Hf3TiAl2C2 (P-3m1) by rSCAN -> average DOS within approximately ±0.4 eV of the Fermi level 0.313 states/eV per atom
intermetallic MnNi (Amm2) by LDA (remark: doubtful: the average over energy may be far from the value at the Fermi level itself, and can even change the other way) -> average DOS within approximately ±0.4 eV of the Fermi level 1.187 states/eV per atom
beta-elemental tantalum (P4<sub>2</sub>/mnm) by PBE -> average DOS within approximately ±0.4 eV of the Fermi level 0.883 states/eV per atom
Sr<sub>3</sub>NbRu<sub>2</sub>O<sub>9</sub> (strontium niobium ruthenium oxide) (Cmmm), -2% (001) biaxial strain by PBE -> average DOS within approximately ±0.4 eV of the Fermi level 0.355 states/eV per atom, electron spin polarization in an energy window around E<sub>F</sub> -41.10 %, largest atomic spin magnetic moment 1.090 μB, energy difference ΔE with respect to the unstrained lattice 12.88 meV per atom, mean in-plane normal stress in the tension-positive convention -7.506 GPa